{"formula": "Ni4Pt3Co2Mn3", "sg": "P2/m, monoclinic", "case": "+2.25% [100]/[010] shear strain", "xc": "vdW-DF2", "D(E) averaged from about 0.4 eV below to about 0.4 eV above EF [states/eV per atom]": 1.200, "degree of spin polarisation around EF [%]": 2.08, "largest atomic spin magnetic moment [μB]": 3.259}
{"formula": "Ta2TiHfSi8", "sg": "P2, monoclinic", "xc": "DFT-PBEsol", "D(E) averaged from about 0.4 eV below to about 0.4 eV above EF [states/eV per atom]": 0.269}
{"formula": "Ga3Rh3Fe3Ti2Hf", "sg": "Imm2, orthorhombic", "xc": "DFT-PBEsol", "D(E) averaged from about 0.4 eV below to about 0.4 eV above EF [states/eV per atom]": 0.299}
{"formula": "Ni8As2P", "sg": "C2/m, monoclinic", "xc": "hybrid DFT (HSE06)", "D(E) averaged from about 0.4 eV below to about 0.4 eV above EF [states/eV per atom]": 0.315}
{"formula": "In3AgAu3Sb2", "sg": "C222, orthorhombic", "xc": "vdW-DF-cx", "D(E) averaged from about 0.4 eV below to about 0.4 eV above EF [states/eV per atom]": 0.348}
{"formula": "SnGa5Ba5", "sg": "P-6m2, hexagonal", "case": "-2.4% (0001) biaxial strain", "xc": "DFT-PBEsol", "D(E) averaged from about 0.4 eV below to about 0.4 eV above EF [states/eV per atom]": 0.465, "ΔE vs. the undeformed cell [meV/atom]": 6.093, "average in-plane stress (tensile positive) [GPa]": -1.430}
{"formula": "Rh2CoTe2Se2", "sg": "Imma, orthorhombic", "xc": "r2SCAN+rVV10", "remark": "doubtful: the average over energy may be far from the value at the Fermi level itself, and can even change the other way", "D(E) averaged from about 0.4 eV below to about 0.4 eV above EF [states/eV per atom]": 0.608}
{"formula": "Sn8Rh4LaCa3", "sg": "Cm, monoclinic", "case": "at p = 1 GPa", "xc": "hybrid DFT (HSE06)", "D(E) averaged from about 0.4 eV below to about 0.4 eV above EF [states/eV per atom]": 0.298}